Computed values

Formula	Symmetry	Case	Theory	Remark	Result
Al$_{3}$Ni$_{2}$	P$\bar{3}$m1	free-standing 0.47 nm diameter [10-10] nanowire, wire stoichiometry Al$_{5}$Ni$_{4}$, 9 atoms in the 1D unit cell	r²SCAN	partly reconstructed from the ideal cut; magnetic here, unlike the bulk, perhaps spuriously	mean bond-length relaxation (d$_{relaxed}$ − d$_{ideal}$)/d$_{ideal}$ from the ideal cut 0.5 %; maximum wire width measured from nucleus to nucleus 3.3 Å
NH$_{2}$/NH-terminated β-Si$_{3}$N$_{4}$(0001) (6.0 NH$_{2}$/nm², 6.0 NH/nm²)	-	etch step (*N)2(*NH)Si(CF3) + HF(g) → (*N)2(*NH)SiF + CHF3(g) (HF replacing CF3), simulation cell of 1.50 nm²	HSE06-D3(BJ)//r²SCAN+rVV10 with a ωB97M-V cluster correction	r2SCAN+rVV10 missed its lab check on barriers; a higher saddle may lie on the way; a lower path may exist	E(TS) − E(adsorbed reactants) 2.74 eV; E(TS) − E(separated reactants) 2.19 eV; reverse activation barrier with respect to the adsorbed final state 4.26 eV
wurtzite ZnO	P6$_{3}$mc	Ni in an interstitial position, 1 × 10^20 defects per cm^3, each with charge +2 and 2 unpaired electrons, no phonon scattering by free carriers	HSE06 (partly with r²SCAN force constants) + T-matrix and Boltzmann transport	the same calculation in r2SCAN missed its lab check on dopants that give free carriers; the defect's scattering is probably a little low; leaves out scattering by the defect's spin or reorientation; the longest shear waves are probably too slow	mean defect-induced phonon scattering rate at 0.5 THz 0.037 ns⁻¹; mean defect-induced phonon scattering rate at 1 THz 0.65 ns⁻¹
B-doped rock-salt MgO with 2 Mg vacancies (4 B for Mg in 16 formula units)	-	lowest-energy configuration found, zero stress, space group Cm, pseudocubic axes with a ≤ b ≤ c	r²SCAN+rVV10	this method missed its lab check; the rock-salt cell is partly reconstructed	soft-mode frequency along the a axis 479 cm^-1; b-axis soft-mode frequency 479 cm^-1; soft-mode frequency along the c axis 282 cm^-1; ratio of the soft-mode dielectric strength to the ionic permittivity along a 0.09; soft-mode fraction of the ionic dielectric constant along b 0.09; Δε$_{soft}$/ε$_{ion}$ along c 0.12
tetragonal TiSrO$_{3}$	I4/mcm	Mo-for-Ti substitution, M$_{tot}$ = 1 μ_B at q = +1, M$_{tot}$ = 2 μ_B at q = 0	HISS	depends on the cell's size; may include a distortion of the host itself	generalized coordinate change ΔQ, charge states +1/0 2.25 amu^½ Å; largest atomic displacement between the +1 and 0 charge states 0.14 Å
reaction Mo(CH2CHCH2)Cp(CO)2* → Mo(CH2CHCH2)Cp(CO)* + CO* on Mo(110) precovered with 11.4 H per nm²	-	in-plane cell area 1.75 nm²	optB88-vdW//rev-vdW-DF2	the same calculation in rev-vdW-DF2 missed its lab check on clean surfaces' barriers; an adsorbed state may be short-lived; the barrier may be far too high, as the top wasn't joined to the reactant; no saddle, as the path falls straight to the products	proposed-path barrier height above the adsorbed initial state 0.61 eV
Ti$_{5}$Si$_{3}$	P6$_{3}$/mcm	Hf diffusion by exchange with a vacancy, Ti-site species + V_Ti pair, chemical-potential range cut off by elemental precipitation or spontaneous vacancies, stability against other compounds not imposed	RPBE on r²SCAN geometries	the same calculation in r2SCAN missed its lab check; a structure wasn't relaxed in its final electronic state; diffusion in real samples may be far faster	E$_{a}$ for diffusion, equilibrium c$_{v}$, Ti-rich 5.38 eV; E$_{a}$ for diffusion, equilibrium c$_{v}$, Si-rich 4.18 eV
amorphous gallium-zinc oxide (1:1 Ga:Zn)	-	O atom (bonded to 2 Ga and 1 Zn; 3.68 Å from the defect) at an O vacancy (charge +2; the missing O was bonded to 2 Ga and 1 Zn; nearest metals Ga at 1.9 Å, Zn at 2.0 Å, Ga at 2.7 Å, Ga at 3.3 Å and Zn at 3.4 Å)	LAK on r²SCAN geometries	such values missed their lab check; a learned potential made the glass; the sign means little, as η is near 1	C_Q(¹⁷O) 4.49 MHz